DFT results

Within PBEsol on HSE06 geometries, the mean line of the regular P atoms inside the InP in a stack of HfO2 on indium-terminated (001) InP (remark: one small model of the interface) is found to have a SD of the initial-state P 2p CLS over atomic sites of 0.04 eV.
The mean line of the regular P atoms inside the InP in a stack of Al2O3 on In-terminated InP(001) was studied in PBEsol on HSE06 geometries (remark: one small model of the interface), where its SD of the initial-state P 2p CLS over atomic sites equals 0.04 eV.